Relaxed structures from a DFT study of Al substituting for Si at the coincidence interface of Si-terminated NiSi2(111) with N-terminated TiN(111)

They can include metastable forms and reference structures, such as a clean host or a free molecule. Learned potentials proposed many of the starting structures, and made any amorphous part.

A slab (AlN48Ni36Si71Ti36), relaxed in r2SCAN with the first 45 atoms held:
192
Lattice="9.52 3.2978 0 -7.616 6.5957 0 0 0 37.05" pbc="T T F"
Ti 0.306 1.656 12.431
Ti 2.287 3.661 12.417
Ti -0.454 4.377 12.404
Ti -3.348 4.911 12.533
Ti 3.202 8.759 12.548
Ti -2.504 2.222 12.554
Ti 5.094 3.204 12.62
Ti 4.212 5.913 12.556
Ti 1.45 6.527 12.563
Ti -1.447 7.036 12.591
Ti -4.405 7.54 12.559
Ti 0.417 9.352 12.62
N 1.895 2.041 13.598
N -0.888 2.814 13.59
N 1.159 4.834 13.589
N 6.697 3.858 13.659
N -1.688 5.34 13.724
N 0.177 7.631 13.656
N -2.803 8.081 13.655
N 0.099 0.089 13.759
N -3.789 3.319 13.809
N 3.753 4.257 13.755
N -4.71 5.871 13.808
N 3.059 7.093 13.819
Si -4.98 4.329 14.694
Si 1.004 1.163 14.906
Si -1.187 4.036 14.895
Si 2.369 4.491 14.895
Si 6.536 4.207 15.338
Si 0.58 7.601 15.334
Si -3.011 7.752 15.336
Ni -3.132 3.182 15.876
Ni -4.908 6.486 15.88
Ni 2.627 6.594 15.879
Ni 0.74 3.223 16.095
Ni 8.427 3.162 16.114
Ni 4.562 3.312 16.117
Ni -1.251 6.493 16.138
Si -1.142 2.089 16.631
Si 2.664 2.154 16.641
Si 0.696 5.419 16.644
Si -3.08 5.336 16.718
Si 4.481 5.473 16.72
Si -1.163 8.72 16.693
Si 2.723 8.744 16.725
N 1.996 2.124 6.501
N -0.874 2.677 6.5
N -3.728 3.229 6.519
N 6.744 3.775 6.528
N 3.9 4.328 6.516
N 1.041 4.887 6.5
N -1.82 5.434 6.512
N -4.672 5.974 6.518
N 2.943 7.082 6.52
N 0.085 7.636 6.527
N -2.762 8.175 6.526
N 1.985 9.821 6.516
Ti -1.184 1.029 7.331
Ti 3.578 2.681 7.33
Ti 0.72 3.23 7.297
Ti -2.134 3.782 7.318
Ti -4.992 4.33 7.335
Ti 5.485 4.878 7.342
Ti 2.626 5.426 7.323
Ti -0.233 5.98 7.326
Ti -3.09 6.533 7.337
Ti -5.947 7.078 7.322
Ti 1.67 8.173 7.343
Ti -1.184 8.726 7.362
N 0.393 1.575 8.839
N 2.318 3.772 8.839
N -0.547 4.34 8.835
N 5.161 3.218 8.886
N -3.403 4.881 8.879
N -6.265 5.43 8.884
N 7.048 5.429 8.867
N 4.211 5.973 8.883
N 1.366 6.543 8.866
N -1.489 7.083 8.881
N -4.349 7.61 8.866
N 0.394 9.285 8.886
Ti 1.992 2.112 9.978
Ti -0.881 2.685 9.974
Ti 3.898 4.327 10.014
Ti 1.054 4.89 9.973
Ti -1.818 5.434 9.998
Ti -4.673 5.966 10.036
Ti -7.534 6.525 10.014
Ti 5.785 6.53 10.035
Ti 2.951 7.086 10.043
Ti 6.732 3.783 10.067
Ti 0.102 7.642 10.062
Ti -2.767 8.16 10.06
N 0.719 3.228 11.178
N -2.138 3.797 11.239
N 2.64 5.42 11.249
N -5.958 7.066 11.249
N 3.586 2.629 11.268
N -4.992 4.328 11.297
N 8.289 4.347 11.269
N 5.463 4.866 11.301
N -0.192 6.013 11.259
N -3.068 6.52 11.29
N 1.669 8.198 11.301
N -1.183 8.73 11.346
Si -3.102 3.204 18.183
Si -4.94 6.485 18.19
Si 2.655 6.553 18.191
Si 0.746 3.216 18.308
Si 8.415 3.223 18.322
Si 4.52 3.262 18.325
Si -1.183 6.469 18.339
Ni -1.198 2.136 19.032
Ni 2.656 2.07 19.04
Ni 0.775 5.44 19.039
Ni -1.161 8.722 19.023
Ni -3.086 5.37 19.084
Ni 4.531 5.452 19.087
Ni 2.688 8.716 19.095
Si 0.729 1.03 19.804
Si -1.148 4.319 19.804
Si 2.645 4.301 19.791
Si 6.444 4.328 19.811
Si -3.058 7.589 19.802
Si 0.753 7.625 19.807
Si -4.969 4.315 19.861
Si -1.167 2.128 21.369
Si 2.652 2.098 21.372
Si -3.076 5.395 21.391
Si 0.754 5.414 21.367
Si 4.564 5.432 21.393
Si -1.157 8.721 21.369
Si 2.65 8.712 21.4
Ni 0.723 1.028 22.136
Ni -1.148 4.325 22.136
Ni 2.66 4.298 22.113
Ni 6.473 4.326 22.147
Ni -3.05 7.597 22.123
Ni 0.726 7.609 22.136
Ni -4.972 4.316 22.188
Si -3.045 3.219 22.945
Si 0.736 3.215 22.923
Si 4.587 3.213 22.891
Si -4.99 6.536 22.908
Si 2.635 6.507 22.9
Si 8.36 3.217 22.951
Si -1.166 6.489 22.961
Si 2.678 4.314 24.448
Si -4.987 4.343 24.488
Si -3.054 7.609 24.453
Si 0.711 7.576 24.473
Si 0.638 1.076 24.568
Si -1.157 4.248 24.556
Si 6.565 4.363 24.559
Ni 8.362 3.113 25.237
Ni 4.616 3.206 25.159
Ni -3.108 3.264 25.225
Ni 0.801 3.274 25.201
Ni 2.628 6.508 25.189
Ni -4.992 6.567 25.178
Ni -1.199 6.491 25.281
Si 4.54 5.401 25.928
Si 2.683 2.173 25.959
Si 0.738 5.425 26.031
Si 2.656 8.678 26.027
Si -3.12 5.427 26.06
Si -1.155 8.701 26.059
Ni -1.128 2.075 26.538
Si -5.027 6.605 27.444
Si -3.029 3.197 27.538
Si 0.702 3.198 27.535
Si 4.601 3.215 27.497
Si 8.428 3.191 27.59
Si -1.195 6.54 27.634
Si 2.627 6.475 27.569
Ni 4.544 5.372 28.13
Ni 2.762 2.208 28.211
Ni 0.702 5.385 28.324
Ni 2.725 8.605 28.322
Ni -3.157 5.421 28.373
Ni -1.144 8.743 28.381
Ni 0.598 1.153 28.584
Si -1.306 2.111 29.023
Si 0.773 7.6 29.038
Si -1.217 4.462 29.137
Si -3.049 7.658 29.06
Si 4.553 7.399 29.224
Si 2.617 4.34 29.254
Si 6.161 4.244 29.366
Al -5.256 6.53 29.98
Si 1.599 2.297 30.315
Si 4.399 5.361 30.579

A slab (N48Ni36Si72Ti36), relaxed in r2SCAN with the first 45 atoms held:
192
Lattice="9.52 3.2978 0 -7.616 6.5957 0 0 0 37.05" pbc="T T F"
Ti 0.306 1.656 12.431
Ti 2.287 3.661 12.417
Ti -0.454 4.377 12.404
Ti -3.348 4.911 12.533
Ti 3.202 8.759 12.548
Ti -2.504 2.222 12.554
Ti 5.094 3.204 12.62
Ti 4.212 5.913 12.556
Ti 1.45 6.527 12.563
Ti -1.447 7.036 12.591
Ti -4.405 7.54 12.559
Ti 0.417 9.352 12.62
N 1.895 2.041 13.598
N -0.888 2.814 13.59
N 1.159 4.834 13.589
N 6.697 3.858 13.659
N -1.688 5.34 13.724
N 0.177 7.631 13.656
N -2.803 8.081 13.655
N 0.099 0.089 13.759
N -3.789 3.319 13.809
N 3.753 4.257 13.755
N -4.71 5.871 13.808
N 3.059 7.093 13.819
Si -4.98 4.329 14.694
Si 1.004 1.163 14.906
Si -1.187 4.036 14.895
Si 2.369 4.491 14.895
Si 6.536 4.207 15.338
Si 0.58 7.601 15.334
Si -3.011 7.752 15.336
Ni -3.132 3.182 15.876
Ni -4.908 6.486 15.88
Ni 2.627 6.594 15.879
Ni 0.74 3.223 16.095
Ni 8.427 3.162 16.114
Ni 4.562 3.312 16.117
Ni -1.251 6.493 16.138
Si -1.142 2.089 16.631
Si 2.664 2.154 16.641
Si 0.696 5.419 16.644
Si -3.08 5.336 16.718
Si 4.481 5.473 16.72
Si -1.163 8.72 16.693
Si 2.723 8.744 16.725
N 1.996 2.124 6.501
N -0.874 2.677 6.5
N -3.728 3.229 6.519
N 6.744 3.774 6.528
N 3.9 4.328 6.516
N 1.041 4.886 6.5
N -1.82 5.434 6.512
N -4.672 5.974 6.518
N 2.944 7.082 6.52
N 0.085 7.636 6.527
N -2.762 8.175 6.526
N 1.986 9.821 6.516
Ti -1.184 1.028 7.331
Ti 3.579 2.681 7.33
Ti 0.721 3.23 7.298
Ti -2.134 3.782 7.318
Ti -4.992 4.329 7.335
Ti 5.485 4.878 7.343
Ti 2.626 5.426 7.323
Ti -0.233 5.98 7.326
Ti -3.09 6.533 7.337
Ti -5.947 7.078 7.322
Ti 1.67 8.173 7.343
Ti -1.184 8.726 7.362
N 0.393 1.575 8.839
N 2.318 3.772 8.839
N -0.547 4.34 8.835
N 5.162 3.218 8.886
N -3.403 4.881 8.879
N -6.265 5.429 8.883
N 7.048 5.429 8.867
N 4.211 5.973 8.883
N 1.366 6.543 8.866
N -1.489 7.083 8.881
N -4.349 7.61 8.866
N 0.394 9.285 8.886
Ti 1.992 2.112 9.978
Ti -0.881 2.685 9.974
Ti 3.898 4.327 10.014
Ti 1.054 4.89 9.973
Ti -1.818 5.434 9.998
Ti -4.673 5.966 10.036
Ti -7.534 6.525 10.014
Ti 5.786 6.53 10.035
Ti 2.951 7.086 10.043
Ti 6.732 3.783 10.067
Ti 0.102 7.642 10.062
Ti -2.767 8.159 10.06
N 0.719 3.228 11.178
N -2.138 3.797 11.239
N 2.64 5.42 11.249
N -5.958 7.066 11.249
N 3.586 2.629 11.268
N -4.992 4.328 11.297
N 8.289 4.347 11.269
N 5.463 4.866 11.301
N -0.192 6.013 11.259
N -3.068 6.52 11.29
N 1.669 8.198 11.301
N -1.183 8.73 11.346
Si -3.104 3.205 18.185
Si -4.942 6.488 18.189
Si 2.655 6.554 18.191
Si 0.742 3.216 18.308
Si 8.411 3.224 18.322
Si 4.516 3.265 18.326
Si -1.185 6.468 18.338
Ni -1.202 2.134 19.035
Ni 2.65 2.075 19.045
Ni 0.775 5.442 19.035
Ni -1.167 8.719 19.022
Ni -3.089 5.373 19.085
Ni 4.53 5.455 19.093
Ni 2.687 8.72 19.089
Si 0.726 1.03 19.808
Si -1.149 4.321 19.798
Si 2.643 4.304 19.796
Si 6.44 4.324 19.812
Si -3.064 7.591 19.805
Si 0.753 7.628 19.801
Si -4.974 4.32 19.864
Si -1.176 2.126 21.372
Si 2.645 2.104 21.377
Si -3.083 5.4 21.392
Si 0.754 5.418 21.363
Si 4.562 5.437 21.399
Si -1.164 8.715 21.367
Si 2.648 8.717 21.395
Ni 0.715 1.028 22.144
Ni -1.149 4.33 22.124
Ni 2.659 4.309 22.122
Ni 6.465 4.313 22.149
Ni -3.063 7.601 22.13
Ni 0.729 7.613 22.122
Ni -4.979 4.328 22.194
Si -3.049 3.216 22.915
Si 0.735 3.219 22.913
Si 4.577 3.213 22.909
Si -5 6.543 22.933
Si -1.165 6.5 22.941
Si 2.631 6.518 22.914
Si 8.355 3.212 22.958
Si -4.991 4.348 24.496
Si -1.156 4.253 24.535
Si 2.677 4.324 24.459
Si -3.069 7.611 24.462
Si 0.714 7.581 24.46
Si 0.63 1.07 24.575
Si 6.549 4.342 24.558
Ni -3.103 3.248 25.175
Ni 4.589 3.198 25.189
Ni 0.799 3.278 25.183
Ni -1.192 6.502 25.249
Ni 2.627 6.53 25.215
Ni -4.998 6.568 25.221
Ni 8.347 3.098 25.251
Si 4.542 5.404 25.913
Si 2.658 2.166 26.009
Si -3.096 5.413 25.997
Si 0.734 5.442 26.014
Si -1.184 8.698 26.081
Si 2.655 8.705 26.077
Ni -1.145 2.068 26.512
Si -3.037 3.19 27.475
Si 0.661 3.248 27.482
Si 4.54 3.207 27.55
Si -4.981 6.574 27.527
Si 8.374 3.18 27.59
Si 2.637 6.538 27.599
Si -1.185 6.566 27.606
Ni 4.547 5.392 28.102
Ni 2.679 2.207 28.294
Ni -3.091 5.395 28.257
Ni 0.711 5.425 28.293
Ni -1.205 8.741 28.416
Ni 2.745 8.687 28.411
Ni 0.483 1.205 28.483
Si -1.386 2.143 29.015
Si -1.209 4.485 29.114
Si 4.606 7.481 29.128
Si -3.156 7.552 29.104
Si 0.751 7.618 29.074
Si 2.644 4.406 29.218
Si 6.112 4.252 29.402
Si -5.535 7.031 30.024
Si 1.188 2.628 30.225
Si 4.388 5.474 30.55

A slab (AlN48Ni36Si71Ti36), relaxed in r2SCAN with the first 45 atoms held:
192
Lattice="9.52 3.2978 0 -7.616 6.5957 0 0 0 37.05" pbc="T T F"
Ti 0.306 1.656 12.431
Ti 2.287 3.661 12.417
Ti -0.454 4.377 12.404
Ti -3.348 4.911 12.533
Ti 3.202 8.759 12.548
Ti -2.504 2.222 12.554
Ti 5.094 3.204 12.62
Ti 4.212 5.913 12.556
Ti 1.45 6.527 12.563
Ti -1.447 7.036 12.591
Ti -4.405 7.54 12.559
Ti 0.417 9.352 12.62
N 1.895 2.041 13.598
N -0.888 2.814 13.59
N 1.159 4.834 13.589
N 6.697 3.858 13.659
N -1.688 5.34 13.724
N 0.177 7.631 13.656
N -2.803 8.081 13.655
N 0.099 0.089 13.759
N -3.789 3.319 13.809
N 3.753 4.257 13.755
N -4.71 5.871 13.808
N 3.059 7.093 13.819
Si -4.98 4.329 14.694
Si 1.004 1.163 14.906
Si -1.187 4.036 14.895
Si 2.369 4.491 14.895
Si 6.536 4.207 15.338
Si 0.58 7.601 15.334
Si -3.011 7.752 15.336
Ni -3.132 3.182 15.876
Ni -4.908 6.486 15.88
Ni 2.627 6.594 15.879
Ni 0.74 3.223 16.095
Ni 8.427 3.162 16.114
Ni 4.562 3.312 16.117
Ni -1.251 6.493 16.138
Si -1.142 2.089 16.631
Si 2.664 2.154 16.641
Si 0.696 5.419 16.644
Si -3.08 5.336 16.718
Si 4.481 5.473 16.72
Si -1.163 8.72 16.693
Si 2.723 8.744 16.725
N 1.996 2.124 6.501
N -0.874 2.677 6.5
N -3.728 3.229 6.519
N 6.744 3.774 6.528
N 3.9 4.328 6.516
N 1.041 4.886 6.5
N -1.82 5.434 6.512
N -4.672 5.974 6.518
N 2.944 7.082 6.52
N 0.085 7.636 6.527
N -2.762 8.175 6.526
N 1.986 9.821 6.516
Ti -1.184 1.028 7.331
Ti 3.579 2.681 7.33
Ti 0.721 3.23 7.298
Ti -2.134 3.782 7.318
Ti -4.992 4.329 7.335
Ti 5.485 4.878 7.343
Ti 2.627 5.426 7.323
Ti -0.233 5.98 7.326
Ti -3.09 6.533 7.337
Ti -5.947 7.078 7.322
Ti 1.67 8.173 7.343
Ti -1.184 8.726 7.362
N 0.393 1.575 8.839
N 2.318 3.772 8.839
N -0.547 4.34 8.835
N 5.161 3.218 8.886
N -3.403 4.881 8.879
N -6.265 5.429 8.884
N 7.048 5.429 8.867
N 4.211 5.973 8.883
N 1.366 6.543 8.866
N -1.489 7.083 8.881
N -4.349 7.61 8.866
N 0.394 9.285 8.886
Ti 1.992 2.112 9.978
Ti -0.881 2.685 9.973
Ti 3.898 4.327 10.013
Ti 1.054 4.89 9.973
Ti -1.818 5.434 9.998
Ti -4.673 5.966 10.036
Ti -7.534 6.525 10.014
Ti 5.785 6.53 10.035
Ti 2.951 7.086 10.043
Ti 6.732 3.783 10.067
Ti 0.102 7.642 10.062
Ti -2.767 8.16 10.06
N 0.719 3.228 11.178
N -2.138 3.797 11.239
N 2.64 5.42 11.249
N -5.958 7.066 11.249
N 3.586 2.629 11.268
N -4.992 4.328 11.297
N 8.289 4.347 11.269
N 5.463 4.866 11.301
N -0.192 6.013 11.259
N -3.068 6.52 11.29
N 1.669 8.198 11.301
N -1.183 8.73 11.346
Si -3.101 3.208 18.184
Si -4.943 6.488 18.188
Si 2.656 6.559 18.189
Si 0.746 3.217 18.308
Si 8.409 3.228 18.322
Si 4.519 3.269 18.326
Si -1.186 6.472 18.338
Ni -1.2 2.137 19.039
Ni 2.657 2.071 19.041
Ni 0.777 5.447 19.03
Ni -1.167 8.723 19.026
Ni -3.09 5.377 19.086
Ni 4.533 5.464 19.093
Ni 2.683 8.723 19.093
Si 0.731 1.034 19.81
Si -1.148 4.327 19.794
Si 2.644 4.303 19.785
Si 6.439 4.329 19.814
Si -3.062 7.593 19.815
Si 0.751 7.63 19.804
Si -4.976 4.329 19.868
Si -1.172 2.128 21.373
Si 2.656 2.096 21.374
Si -3.085 5.404 21.393
Si 0.756 5.422 21.355
Si 4.558 5.445 21.399
Si -1.167 8.72 21.374
Si 2.643 8.724 21.399
Ni 0.727 1.033 22.147
Ni -1.145 4.336 22.113
Ni 2.658 4.297 22.097
Ni -3.055 7.598 22.148
Ni 0.723 7.614 22.131
Ni -4.99 4.343 22.2
Ni 6.46 4.323 22.153
Si -3.05 3.231 22.901
Si 0.735 3.225 22.909
Si 4.575 3.215 22.913
Si 8.356 3.219 22.933
Si 2.627 6.501 22.891
Si -1.163 6.492 22.962
Si -4.995 6.554 22.968
Si 2.675 4.293 24.434
Si -1.161 4.262 24.523
Si -5.006 4.366 24.504
Si -3.058 7.609 24.492
Si 0.719 7.568 24.469
Si 0.658 1.06 24.575
Si 6.562 4.364 24.568
Ni -3.117 3.29 25.15
Ni 8.371 3.1 25.208
Ni 4.592 3.206 25.192
Ni 0.794 3.266 25.178
Ni 2.612 6.475 25.171
Ni -1.178 6.487 25.281
Ni -4.98 6.583 25.279
Si 4.55 5.417 25.893
Si 2.667 2.173 26.048
Si -1.163 8.699 26.035
Si 2.674 8.673 25.99
Si -3.103 5.44 26.07
Si 0.728 5.409 26.059
Ni -1.188 2.064 26.424
Si 0.626 3.132 27.436
Si -3.038 3.255 27.44
Si 4.548 3.226 27.547
Si 8.423 3.179 27.544
Si 2.62 6.446 27.534
Si -1.176 6.542 27.645
Si -5.034 6.619 27.72
Ni 4.596 5.44 28.09
Ni 2.722 8.561 28.237
Ni 2.659 2.266 28.341
Ni -1.162 8.759 28.327
Ni 0.717 5.337 28.378
Ni -3.076 5.439 28.366
Ni 0.548 1.038 28.782
Si -1.383 2.093 28.821
Si 4.608 7.53 29.11
Si 0.732 7.578 29.083
Si -3.092 7.677 29.068
Si 2.8 4.483 29.206
Si -1.24 4.461 29.262
Si 6.152 4.255 29.373
Al 0.852 3.112 30.003
Si 1.928 9.299 30.277
Si 4.487 5.529 30.552

A slab (N48Ni36Si72Ti36), relaxed in r2SCAN with the first 45 atoms held:
192
Lattice="9.52 3.2978 0 -7.616 6.5957 0 0 0 37.05" pbc="T T F"
Ti 0.306 1.656 12.431
Ti 2.287 3.661 12.417
Ti -0.454 4.377 12.404
Ti -3.348 4.911 12.533
Ti 3.202 8.759 12.548
Ti -2.504 2.222 12.554
Ti 5.094 3.204 12.62
Ti 4.212 5.913 12.556
Ti 1.45 6.527 12.563
Ti -1.447 7.036 12.591
Ti -4.405 7.54 12.559
Ti 0.417 9.352 12.62
N 1.895 2.041 13.598
N -0.888 2.814 13.59
N 1.159 4.834 13.589
N 6.697 3.858 13.659
N -1.688 5.34 13.724
N 0.177 7.631 13.656
N -2.803 8.081 13.655
N 0.099 0.089 13.759
N -3.789 3.319 13.809
N 3.753 4.257 13.755
N -4.71 5.871 13.808
N 3.059 7.093 13.819
Si -4.98 4.329 14.694
Si 1.004 1.163 14.906
Si -1.187 4.036 14.895
Si 2.369 4.491 14.895
Si 6.536 4.207 15.338
Si 0.58 7.601 15.334
Si -3.011 7.752 15.336
Ni -3.132 3.182 15.876
Ni -4.908 6.486 15.88
Ni 2.627 6.594 15.879
Ni 0.74 3.223 16.095
Ni 8.427 3.162 16.114
Ni 4.562 3.312 16.117
Ni -1.251 6.493 16.138
Si -1.142 2.089 16.631
Si 2.664 2.154 16.641
Si 0.696 5.419 16.644
Si -3.08 5.336 16.718
Si 4.481 5.473 16.72
Si -1.163 8.72 16.693
Si 2.723 8.744 16.725
N 1.996 2.124 6.501
N -0.874 2.677 6.501
N -3.728 3.229 6.519
N 6.744 3.775 6.528
N 3.9 4.328 6.516
N 1.041 4.886 6.5
N -1.82 5.434 6.512
N -4.672 5.974 6.519
N 2.944 7.082 6.52
N 0.085 7.636 6.527
N -2.762 8.175 6.526
N 1.986 9.821 6.516
Ti -1.184 1.029 7.331
Ti 3.579 2.681 7.331
Ti 0.72 3.23 7.298
Ti -2.134 3.782 7.319
Ti -4.992 4.329 7.335
Ti 5.485 4.878 7.343
Ti 2.627 5.426 7.323
Ti -0.233 5.98 7.326
Ti -3.09 6.533 7.338
Ti -5.947 7.078 7.323
Ti 1.67 8.173 7.343
Ti -1.184 8.726 7.362
N 0.393 1.575 8.839
N 2.318 3.772 8.839
N -0.547 4.34 8.835
N 5.161 3.218 8.886
N -3.403 4.881 8.879
N -6.265 5.429 8.884
N 7.048 5.429 8.867
N 4.211 5.973 8.883
N 1.366 6.543 8.866
N -1.489 7.083 8.881
N -4.349 7.61 8.866
N 0.394 9.285 8.886
Ti 1.992 2.111 9.978
Ti -0.881 2.685 9.973
Ti 3.898 4.327 10.013
Ti 1.054 4.89 9.973
Ti -1.818 5.434 9.998
Ti -4.673 5.966 10.036
Ti -7.534 6.525 10.014
Ti 5.785 6.53 10.035
Ti 2.951 7.086 10.043
Ti 6.731 3.783 10.067
Ti 0.102 7.642 10.061
Ti -2.767 8.159 10.06
N 0.719 3.228 11.178
N -2.138 3.797 11.239
N 2.64 5.42 11.249
N -5.958 7.066 11.249
N 3.586 2.629 11.268
N -4.992 4.328 11.297
N 8.289 4.347 11.269
N 5.463 4.866 11.301
N -0.192 6.013 11.259
N -3.068 6.52 11.29
N 1.669 8.198 11.3
N -1.183 8.73 11.346
Si -3.102 3.207 18.184
Si -4.944 6.487 18.188
Si 2.655 6.558 18.189
Si 0.745 3.217 18.308
Si 8.409 3.227 18.322
Si 4.518 3.268 18.326
Si -1.187 6.471 18.338
Ni -1.201 2.136 19.037
Ni 2.657 2.071 19.042
Ni 0.776 5.447 19.031
Ni -1.168 8.722 19.026
Ni -3.092 5.375 19.086
Ni 4.531 5.463 19.094
Ni 2.682 8.722 19.092
Si 0.73 1.033 19.807
Si -1.149 4.326 19.793
Si 2.643 4.303 19.786
Si 6.438 4.329 19.812
Si -3.062 7.591 19.816
Si 0.75 7.629 19.805
Si -4.978 4.328 19.869
Si -1.173 2.128 21.371
Si 2.655 2.095 21.375
Si -3.088 5.402 21.394
Si 0.754 5.422 21.355
Si 4.555 5.443 21.4
Si -1.168 8.719 21.373
Si 2.641 8.722 21.398
Ni 0.725 1.031 22.142
Ni -1.146 4.335 22.112
Ni 2.655 4.296 22.101
Ni -3.056 7.595 22.149
Ni 0.721 7.614 22.134
Ni -4.994 4.339 22.201
Ni 6.459 4.322 22.15
Si -3.051 3.23 22.9
Si 0.731 3.222 22.905
Si 4.575 3.214 22.908
Si 8.355 3.22 22.933
Si 2.623 6.5 22.897
Si -1.162 6.49 22.964
Si -4.998 6.552 22.963
Si 2.674 4.294 24.437
Si -1.16 4.264 24.519
Si -5.01 4.366 24.504
Si -3.057 7.609 24.491
Si 0.718 7.572 24.472
Si 0.659 1.06 24.565
Si 6.563 4.366 24.562
Ni -3.115 3.293 25.148
Ni 8.37 3.108 25.211
Ni 4.596 3.209 25.184
Ni 0.792 3.263 25.174
Ni 2.608 6.478 25.182
Ni -1.177 6.487 25.286
Ni -4.985 6.584 25.271
Si 4.551 5.419 25.891
Si 2.672 2.174 26.039
Si -1.163 8.701 26.036
Si 2.67 8.679 25.998
Si -3.111 5.445 26.064
Si 0.725 5.405 26.07
Ni -1.192 2.068 26.453
Si 0.624 3.126 27.425
Si -3.06 3.264 27.431
Si 4.551 3.222 27.535
Si 8.41 3.183 27.544
Si 2.606 6.446 27.546
Si -1.184 6.532 27.648
Si -5.049 6.62 27.709
Ni 4.585 5.436 28.086
Ni 2.658 2.262 28.332
Ni 2.701 8.574 28.252
Ni -1.166 8.747 28.33
Ni 0.7 5.301 28.399
Ni -3.1 5.444 28.355
Ni 0.528 1.085 28.793
Si -1.429 2.096 28.84
Si 4.593 7.525 29.104
Si 0.718 7.554 29.098
Si -3.103 7.671 29.06
Si 2.809 4.474 29.216
Si -1.279 4.445 29.255
Si 6.125 4.234 29.387
Si 0.92 3.142 29.908
Si 1.849 9.321 30.264
Si 4.476 5.529 30.56
